crystal, space group, theory, remark, mixing energy relative to Ba2SrS3 and Ba2SrTe3 in the P-3m1 structure [meV/atom]
Sr2Ba4Te3S3, "Cm, monoclinic", DFT (LDA), doubtful: it includes the strain energy of another functional's geometry, 58.57